- reaction Rh(cod)(Cp)* → Rh(Cp)* + cod* on Rh(111) precovered with 5.1 H per nm², 1.57 nm² cell, cod: 1,5-cyclooctadiene: optB88-vdW//rev-vdW-DF2 (remark: the same calculation in rev-vdW-DF2 missed its lab check on clean surfaces' barriers; DFT didn't follow the whole path; the clean surface's value is doubtful) energy of the transition state less that on the clean surface, both relative to the gas -0.03 eV